DFT results

formula  case  method  remark  result
Ge(100)-(2×1), with one OH and one H on each dimer, and every OH on the same side of the row  etch step (*Ge)2(*GeH)Ge(OH) + H2O(g) → (*Ge)2Ge(OH)2 + *GeH2 (H2O breaking the Ge-Ge dimer bond), at the Ge that starts bonded to O at 1.80, Ge at 2.44, Ge at 2.45 and Ge at 2.51 Å, whose 2.51 Å bond breaks, 1.28 nm² cell  r2SCAN+rVV10  its k-points omit Γ, so the gap may be too wide  slab valence band maximum (VBM) including surface states, relative to vacuum, before reaction -5.08 eV; slab LUMO energy vs. vacuum before the reaction step -3.68 eV
amorphous Si3N4 with 4.3 NH2 and 4.3 NH per nm²  etch step (*N)Si(OH)3 + H2O(g) → *NH + Si(OH)4(g) (H2O breaking the last Si-N back bond; once the site has reacted with 2 H2O), at the Si that starts bonded to O at 1.63, O at 1.64, O at 1.64 and N at 1.71 Å, whose 1.71 Å bond breaks, 1.16 nm² cell  r2SCAN+rVV10  one patch of a glass that a learned potential made; one site of one small amorphous model; the surface is metastable, as it has a lower form  slab valence band maximum (VBM) including surface states, relative to vacuum, before reaction -5.04 eV; slab LUMO energy vs. vacuum before the reaction step -1.06 eV
α-cristobalite SiO2 cut along the (101) plane and hydroxylated to 4.9 Q³ Si–OH groups per nm²  etch step (*O)SiCl3 + HCl(g) → *OH + SiCl4(g) (HCl breaking the last Si-O back bond; once the site has reacted with 2 HCl), computational cell spanning 1.63 nm² in the surface plane  r2SCAN+rVV10  -  slab valence band maximum (VBM) including surface states, relative to vacuum, before reaction -8.18 eV; slab LUMO energy vs. vacuum before the reaction step -1.56 eV; highest occupied orbital energy ε_HOMO of the slab relative to E_vac (post-step, any volatile product removed) -8.15 eV; slab LUMO energy vs. vacuum after reaction, with any gas-phase product removed -1.52 eV